Al6GaN4As3 in R3m, #160 was studied in r²SCAN, where its density equals 4.000 g/cm³, its mean distance to the nearest neighbour equals 2.043 Å, its lattice constant a equals 3.463 Å, its lattice constant c equals 61.43 Å and its mean distance from the N site to its 4 nearest neighbours equals 2.028 Å.

Within r2SCAN+rVV10, PtSBr2 in P21/m, #11 is found to have a density of 6.477 g/cm³, a mean distance to the nearest neighbour of 2.336 Å, a lattice constant a of 7.579 Å, a lattice constant b of 3.493 Å, a lattice constant c of 7.625 Å and a β of the conventional cell of 100.6 °.

zinc-blende CdS (-0.5% uniaxial strain along [001]) was studied in r²SCAN, where its density equals 4.715 g/cm³, its mean distance to the nearest neighbour equals 2.547 Å, its shortest distance from Cd to its first shell of neighbours equals 2.547 Å, its longest distance from Cd to its first shell of neighbours equals 2.547 Å and its mean transverse strain equals 0.212 %. As measured, unstrained CdS (cubic, F-43m) has a density of 4.82 g/cm³.

InF3 in R-3c, #167 was studied in GGA-PBEsol, where its density equals 4.684 g/cm³, its mean distance to the nearest neighbour equals 2.073 Å and its mean distance from In to its 6 nearest neighbours equals 2.073 Å. In experiments on it, the density is 4.39 g/cm³ (hexagonal, 298 K).

Within HSE06+D3, TeAsBr in P3m1 is found to have a density of 5.445 g/cm³, a mean distance to the nearest neighbour of 2.791 Å, a lattice constant a of 3.924 Å, a lattice constant c of 6.458 Å and a mean distance from the Br site to its 3 nearest neighbours of 2.864 Å.

CoMnSi4 in P4/mmm, #123 was studied in r²SCAN, where its density equals 4.969 g/cm³, its mean distance to the nearest neighbour equals 2.355 Å, its lattice constant a equals 2.724 Å, its lattice constant c equals 10.19 Å and its mean distance from the Co site to its 8 nearest neighbours equals 2.376 Å.

Within r²SCAN, Al3RuMo2 in P63/mmc, #194 is found to have a density of 7.162 g/cm³, a mean distance to the nearest neighbour of 2.516 Å, a lattice constant a of 5.109 Å, a lattice constant c of 7.669 Å and a mean distance from the Mo site to its 16 nearest neighbours of 2.947 Å.

Zn3MgS4 in P-43m, #215 (-1.5% biaxial strain in the (001) plane) was studied in r²SCAN, where its density equals 3.612 g/cm³, its mean distance to the nearest neighbour equals 2.343 Å, its shortest distance from S to its first shell of neighbours equals 2.333 Å, its longest distance from S to its first shell of neighbours equals 2.409 Å and its strain normal to the (001) plane equals 1.827 %.

Within r²SCAN, HgCdS2 in Pmn21, #31 is found to have a density of 6.091 g/cm³, a mean distance to the nearest neighbour of 2.549 Å, a lattice constant a of 4.179 Å, a lattice constant b of 8.340 Å, a lattice constant c of 5.900 Å and a mean distance from the S site to its 4 nearest neighbours of 2.556 Å.

TiNbCN in P4/mmm was studied in r²SCAN, where its density equals 6.617 g/cm³, its mean distance to the nearest neighbour equals 2.175 Å, its lattice constant a equals 3.102 Å, its lattice constant c equals 4.350 Å and its mean distance from the Ti site to its 6 nearest neighbours equals 2.187 Å.

Al2CuAg in Cmme, #67 was studied in r²SCAN, where its density equals 6.311 g/cm³, its mean distance to the nearest neighbour equals 2.635 Å, its lattice constant a equals 5.721 Å, its lattice constant b equals 7.733 Å, its lattice constant c equals 5.362 Å and its mean distance from the Ag site to its 14 nearest neighbours equals 2.916 Å.

BiTl3Te4 in I4/mmm, #139 was studied in r²SCAN, where its density equals 8.197 g/cm³, its mean distance to the nearest neighbour equals 3.180 Å, its lattice constant a equals 6.376 Å, its lattice constant c equals 13.28 Å and its mean distance from the Tl site to its 6 nearest neighbours equals 3.251 Å.

InCuO2 in Pna21, #33 was studied in GGA-PBEsol, where its density equals 6.217 g/cm³, its mean distance to the nearest neighbour equals 1.925 Å, its lattice constant a equals 6.041 Å, its lattice constant b equals 6.665 Å, its lattice constant c equals 5.582 Å and its mean distance from the In site to its 4 nearest neighbours equals 2.095 Å.

Within r²SCAN, Zn5Ca2O7 in R3m, #160 is found to have a density of 4.643 g/cm³, a mean distance to the nearest neighbour of 1.992 Å, a lattice constant a of 3.340 Å, a lattice constant c of 57.63 Å and a mean distance from the Ca site to its 4 nearest neighbours of 2.170 Å.

Within r²SCAN, Ti2MoAl5 in Pmmm is found to have a density of 4.376 g/cm³, a mean distance to the nearest neighbour of 2.723 Å, a lattice constant a of 3.795 Å, a lattice constant b of 4.046 Å, a lattice constant c of 8.072 Å and a mean distance from the Mo site to its 12 nearest neighbours of 2.803 Å.

Zn2SrBa3As2Sb2 in Pm, #6 was studied in HSE, where its density equals 4.926 g/cm³, its mean distance to the nearest neighbour equals 2.748 Å, its lattice constant a equals 7.960 Å, its lattice constant b equals 4.594 Å, its lattice constant c equals 9.824 Å and its β of the conventional cell equals 106.1 °.